HSE06 predicts that HgGaSbS in R3m has a ΔEf of -0.30 eV/atom.